First-principles data

Hg3O in P-1, No. 2 by r2SCAN+rVV10 → density 12.89 g/cm³, energy above competing phases 46 meV/atom, cohesive energy 1.45 eV/atom, states at Fermi level 0.19 per eV per atom
Pt2HfAl in P63/mmc, No. 194 by r2SCAN → density 14.61 g/cm³, energy above competing phases -67 meV/atom, cohesive energy 6.56 eV/atom, states at Fermi level 0.42 per eV per atom
Ti2NCl2 MXene by r2SCAN+rVV10 → density 3.96 g/cm³, energy above competing phases -30 meV/atom, cohesive energy 5.42 eV/atom, states at Fermi level 0.31 per eV per atom
AgSnSbSe3 in Pmn21, No. 31 by r2SCAN → density 5.37 g/cm³, energy above competing phases 22 meV/atom, cohesive energy 3.00 eV/atom
Ca2Cu2I in P-6m2, No. 187 by r2SCAN → density 4.30 g/cm³, energy above competing phases -9 meV/atom, cohesive energy 3.29 eV/atom, states at Fermi level 0.42 per eV per atom
LiSrN in P42/mmc, No. 131 by r2SCAN+rVV10 → density 3.36 g/cm³, energy above competing phases -17 meV/atom, cohesive energy 3.42 eV/atom
ZnAl2SiP4 in Pmc21, No. 26 by r2SCAN+rVV10 → density 2.87 g/cm³, cohesive energy 4.08 eV/atom
BiTa2S4 in R-3m, No. 166 by PBEsol → density 8.29 g/cm³, states at Fermi level 0.44 per eV per atom
FeAsS in P21212, No. 18 by r2SCAN → density 6.29 g/cm³, energy above competing phases 95 meV/atom, cohesive energy 3.77 eV/atom; vs measured: FeAsS (arsenopyrite, P21/c): density = 6.1 g/cm³
Bi2HgSe2Cl4 in Pnnm, No. 58 by PBEsol → density 6.29 g/cm³
La2YbTh2 in R-3m, No. 166 by r2SCAN → density 8.70 g/cm³, cohesive energy 4.30 eV/atom, states at Fermi level 1.559 per eV per atom
ThAu2P2 in P-3m1, No. 164 by r2SCAN → density 10.96 g/cm³, energy above competing phases 56 meV/atom, cohesive energy 4.66 eV/atom
Zn3In2S6 in P2/m, No. 10 by r2SCAN → density 4.23 g/cm³, energy above competing phases 1 meV/atom, cohesive energy 3.33 eV/atom; vs measured: Zn3In2S6 (hexagonal): density = 4.31 g/cm³ (calculated from lattice parameters)
MgZrNi2Bi2 in I-42d, No. 122 by r2SCAN+rVV10 → density 9.10 g/cm³, cohesive energy 4.20 eV/atom
PdBe5 in P63mc, No. 186 by r2SCAN → density 4.72 g/cm³, cohesive energy 4.15 eV/atom, states at Fermi level 0.047 per eV per atom; vs measured: PdBe5 (phase not stated): density = 4.67 g/cm³ (X-ray density)
AlGeTe3 in P-31m, No. 162 by r2SCAN+D4 → density 5.32 g/cm³, energy above competing phases -1 meV/atom
elpasolite Cs2NaScF6 in Fm-3m by r2SCAN → density 4.33 g/cm³, energy above competing phases -34 meV/atom, cohesive energy 4.76 eV/atom
Ca2Ta2O7 in P21 by r2SCAN → density 6.55 g/cm³, energy above competing phases -9 meV/atom, cohesive energy 6.96 eV/atom
Y3Pa2Ir3 in P63/mcm, No. 193 by r2SCAN → density 11.82 g/cm³, energy above competing phases 67 meV/atom, cohesive energy 6.55 eV/atom, states at Fermi level 1.26 per eV per atom
Cs2PdI2Br4 in Imm2 by r2SCAN+rVV10 → density 4.95 g/cm³, energy above competing phases 16 meV/atom, cohesive energy 2.75 eV/atom
Li3B4N5 in Cm, No. 8 by r2SCAN+rVV10 → density 2.11 g/cm³, energy above competing phases 137 meV/atom, cohesive energy 5.56 eV/atom
CsCuC2 in P42/mmc by r2SCAN+rVV10 → density 3.37 g/cm³, energy above competing phases 305 meV/atom, cohesive energy 4.83 eV/atom
KWB3O8 in P1, No. 1 by r2SCAN → density 3.37 g/cm³, energy above competing phases 43 meV/atom, cohesive energy 6.31 eV/atom
LaCH in C2/m, No. 12 by r2SCAN → density 5.15 g/cm³, energy above competing phases -25 meV/atom, states at Fermi level 0.30 per eV per atom
PtZnGe in Pnma, No. 62 by r2SCAN → density 11.38 g/cm³, cohesive energy 3.98 eV/atom, states at Fermi level 0.34 per eV per atom
ErAlO3 in Pnma by r2SCAN → density 8.05 g/cm³, energy above competing phases -2 meV/atom
CaGaAl in P-6m2, No. 187 by r2SCAN → density 3.32 g/cm³, energy above competing phases 41 meV/atom, cohesive energy 3.28 eV/atom, states at Fermi level 0.41 per eV per atom
Ca2AgAl3 in R-3m, No. 166 by r2SCAN → density 3.53 g/cm³, energy above competing phases 13 meV/atom, cohesive energy 3.32 eV/atom, states at Fermi level 0.44 per eV per atom
TiNiP in Pnma, No. 62 by r2SCAN → density 6.19 g/cm³, energy above competing phases -111 meV/atom, cohesive energy 5.37 eV/atom, states at Fermi level 0.62 per eV per atom
Bi2BrF7 in Imm2 by r2SCAN+rVV10 → density 6.99 g/cm³, energy above competing phases 103 meV/atom, cohesive energy 3.44 eV/atom
YPtP in P-6m2, No. 187 by r2SCAN → density 9.17 g/cm³, energy above competing phases -73 meV/atom, states at Fermi level 0.36 per eV per atom
PbReO4I in P3m1, No. 156 by r2SCAN+rVV10 → density 5.65 g/cm³, cohesive energy 4.89 eV/atom